{"compound": "Ge₇C", "space_group": "P4̄3m, No. 215", "method": "PET-OMAD-S (machine-learned potential)", "VRH shear modulus G [GPa]": 43.22, "Young's modulus (Voigt–Reuss–Hill average) [GPa]": 110.2, "maximum zone-centre vibrational frequency of the computational cell [1/cm]": 507.7, "alloy formation energy referenced to the Fd3̄m phases of carbon and germanium [meV/atom]": 264.1, "Poisson's ratio (Voigt–Reuss–Hill average)": 0.275, "H_V (empirical estimate) [GPa]": 6.526}
{"compound": "Al₆SO₂Se₆", "space_group": "Imm2, No. 44", "method": "MACE-MPA-0 (machine-learned potential)", "VRH shear modulus G [GPa]": 22.07, "Young's modulus (Voigt–Reuss–Hill average) [GPa]": 53.64, "maximum zone-centre vibrational frequency of the computational cell [1/cm]": 939.0, "alloy formation enthalpy from the Imm2 parent compounds Al₂SSe₂ and Al₂OSe₂ [meV/atom]": -0.130, "Poisson's ratio (Voigt–Reuss–Hill average)": 0.215, "longitudinal acoustic velocity (polycrystalline average) [km s⁻¹]": 4.346}
{"compound": "ordered AlSb₀.₅P₀.₅", "space_group": "P4̄m2, No. 115", "method": "optB88-vdW", "VRH shear modulus G [GPa]": 36.54, "Young's modulus (Voigt–Reuss–Hill average) [GPa]": 91.63, "alloy formation enthalpy from the F4̄3m parent compounds AlP and AlSb [meV/atom]": 73.97, "Poisson's ratio (Voigt–Reuss–Hill average)": 0.254, "longitudinal acoustic velocity (polycrystalline average) [km s⁻¹]": 5.749, "isotropic aggregate V_S [km s⁻¹]": 3.301}
{"compound": "Ba4Mg4Pb3Ge", "space_group": "I4mm", "method": "PET-OMAD-S (machine-learned potential)", "VRH shear modulus G [GPa]": 17.71, "Young's modulus (Voigt–Reuss–Hill average) [GPa]": 43.75, "maximum zone-centre vibrational frequency of the computational cell [1/cm]": 237.8, "alloy formation enthalpy from the P4/nmm parent compounds BaMgPb and BaMgGe [meV/atom]": 10.63, "Poisson's ratio (Voigt–Reuss–Hill average)": 0.235, "longitudinal acoustic velocity (polycrystalline average) [km s⁻¹]": 2.961}
{"compound": "Li₂TiF₆", "space_group": "P3̄1m, No. 162", "method": "SevenNet-0 (machine-learned potential)", "VRH shear modulus G [GPa]": 31.42, "Young's modulus (Voigt–Reuss–Hill average) [GPa]": 79.36, "stiffness matrix element C11 [GPa]": 92.69, "stiffness matrix element C12 [GPa]": 31.54, "stiffness matrix element C13 [GPa]": 36.14, "stiffness matrix element C33 [GPa]": 111.6}
{"compound": "ZrNiCuAl", "space_group": "F4̄3m, No. 216", "method": "PET-OMat-S (machine-learned potential)", "VRH shear modulus G [GPa]": 43.14, "Young's modulus (Voigt–Reuss–Hill average) [GPa]": 117.2, "stiffness matrix element C11 [GPa]": 180.8, "stiffness matrix element C12 [GPa]": 117.0, "stiffness matrix element C44 [GPa]": 52.82, "Poisson's ratio (Voigt–Reuss–Hill average)": 0.359}
{"compound": "V₁₀Co", "space_group": "C2/m, No. 12", "method": "SevenNet-l3i5 (machine-learned potential)", "VRH shear modulus G [GPa]": 52.85, "Young's modulus (Voigt–Reuss–Hill average) [GPa]": 144.2, "Poisson's ratio (Voigt–Reuss–Hill average)": 0.364, "longitudinal acoustic velocity (polycrystalline average) [km s⁻¹]": 6.160, "isotropic aggregate V_S [km s⁻¹]": 2.848, "elastic Debye temperature θ_D [K]": 404.5}
{"compound": "HfZrW2C4", "space_group": "C2/m", "method": "PET-MAD-S 1.6 (machine-learned potential)", "VRH shear modulus G [GPa]": 158.7, "Young's modulus (Voigt–Reuss–Hill average) [GPa]": 398.9, "Poisson's ratio (Voigt–Reuss–Hill average)": 0.257, "longitudinal acoustic velocity (polycrystalline average) [km s⁻¹]": 6.229, "isotropic aggregate V_S [km s⁻¹]": 3.565, "elastic Debye temperature θ_D [K]": 524.0}